| formula | space group | functional | shear modulus G [GPa] | modulus of elasticity in tension [GPa] | Poisson ratio (ν) | mass per unit volume [g/cm³] | bulk modulus of elasticity [GPa] | universal anisotropy | measured |
|---|---|---|---|---|---|---|---|---|---|
| Eu$_{2}$Hf$_{2}$O$_{7}$ | Fd$\bar{3}$m, No. 227 | DFT-r2SCAN | 96.7 | 244 | 0.26 | 8.70 | 170 | 0.00 | - |
| ScCu4Al | F-43m | DFT-r2SCAN | 66.8 | 172 | 0.29 | 6.62 | 135 | 0.24 | - |
| BaCuO$_{7}$P$_{2}$ | P$\bar{1}$, No. 2 | DFT-r2SCAN | 32.9 | 84.6 | 0.28 | 4.36 | 56.6 | 1.8 | - |
| B$_{2}$Co$_{7}$U$_{3}$ | P6$_{3}$/mmc, No. 194 | DFT-r2SCAN | 96.4 | 248 | 0.28 | 13 | 192 | 0.21 | density = 12.73 g/cm³ (Dy3Ni7B2 type, X-ray diffraction) |